| Compound | Space group | System | Functional | Remark | Result |
|---|---|---|---|---|---|
| MgPt9Al2 | P4/mmm | Ga substituting for Al, 1 in 8 | r²SCAN | - | cell parameter a 3.906 Å; unit cell dimension c 11.71 Å; mean dopant–neighbour distance over the 12 closest atoms 2.764 Å; change in average atomic volume 0.127 % |
| SnHgLa4Mg2 | Pmmm | - | GGA-PBEsol | - | enthalpy of formation -0.39 eV/atom |
| Ag2PdCa3 | P4/mmm | Au substituting for Pd, 1 out of 4 | GGA-PBEsol | - | energy of substitution -0.19 eV |
| Al5P2AsSb2 | Cm | - | r²SCAN | - | cell parameter a 7.091 Å; lattice constant b 4.094 Å; unit cell dimension c 16.96 Å |
| Cd3Hg2S2Te3 | R3m | (11-20) surface, 4.4 Å film | vdW-DF2 | doubtful: it includes the strain energy of another functional's geometry | specific surface energy 0.25 J/m² |
| Sn3Cu2AuPd6 | Pmmm | - | GGA-PBEsol | - | density of electronic states g(E) within roughly 0.4 eV on either side of the Fermi level 0.420 states/eV per atom |
| TiZr3Hf4O4 | Cm | - | r²SCAN | - | calculated band gap Eg 0.00 eV |
| Sn2Ge3Se2Te3 | R3m | neutral Ge-site vacancy (site 3 of 3), 40-site supercell | r²SCAN | - | mean radial shift ⟨Δr⟩ of the defect's first neighbours (negative if inward) 0.232 Å; max. displacement of host atoms 0.417 Å |
| Al4NiPtRu2 | R-3m | (11-20) face, t_film = 10.5 Å | rev-vdW-DF2 | doubtful | density of electronic states g(E) within roughly 0.2 eV on either side of the Fermi level 0.378 states/eV per atom |
| Sc2CrC2 | C2/m | - | HSE | - | density of electronic states g(E) within roughly 0.4 eV on either side of the Fermi level 0.410 states/eV per atom |
| Cu2SnSSe2 | Cmc21 | (110) surface, 17.6 Å film | r²SCAN | - | mean nearest-neighbour distance 2.345 Å; extent of the slab's atomic coordinates along the surface normal 16.12 Å; minimum distance between any two atoms 2.179 Å |
| HfCs2Br4ClI | I4mm | - | LDA | doubtful | conduction-band effective mass 1.49 m₀ |
| anatase HfO2 | - | (110) face, t_film = 4.2 Å | r²SCAN | - | IP 5.57 eV |
| marcasite-type NiSe2 | Pnnm | (100) surface, 9.7 Å film | HSE | - | electron work function 5.19 eV |
| Cd4PbS3Se2 | C2/m | Zn substituting for Cd (next to 3 S and 3 Se), 1 out of 12 | mBEEF | doubtful: it includes the strain energy of another functional's geometry | energy of substitution 0.21 eV |
| Ni3CoFe4B4 | Amm2 | neutral antisite Ni on the Fe sublattice (next to 4 B, 1 Co, 3 Fe and 7 Ni), 36-site supercell | r²SCAN | - | mean radial shift ⟨Δr⟩ of the defect's first neighbours (negative if inward) -0.008 Å; max. displacement of host atoms 0.039 Å |
| Ga3Ca5 | Fmmm | - | r²SCAN+SOC | doubtful: the average over energy may be far from the value at the Fermi level itself, and can even change the other way | density of electronic states g(E) within roughly 0.4 eV on either side of the Fermi level 0.742 states/eV per atom |
| Ti5Se4 | I4/m | N substituting for Se, 1 out of 12 | LDA | - | density of electronic states g(E) within roughly 0.4 eV on either side of the Fermi level 0.724 states/eV per atom |
| Ni2La2GeAs | P-6m2 | Ce substituting for La, 1 out of 8 | GGA-PBEsol | - | energy of substitution 0.16 eV |
| Na3Sr2CaSb2Bi | Amm2 | - | PET-OMat-S (machine-learned potential) | - | frequency of the lowest Γ-point optical mode (negative values denote imaginary frequencies) 63.98 cm^-1 |
| NbS | P-3m1 | Mo substituting for Nb, 1 out of 18 | HSE | - | energy of substitution 1.48 eV |
| chalcopyrite SnZnSb2 | - | - | r²SCAN+D3(BJ)-ATM | - | calculated ε(lowest unoccupied) − ε(highest occupied) 0.168 eV |
| BiRh4Mg5 | P4/mmm | Ni substituting for Rh (14-fold site), 1 out of 16 | GGA-PBEsol | - | energy of substitution 0.43 eV |
| Bi2Sn2Cu3Au | P3m1 | (11-20) face, t_film = 8.6 Å | HSE | - | density of electronic states g(E) within roughly 0.2 eV on either side of the Fermi level 0.369 states/eV per atom |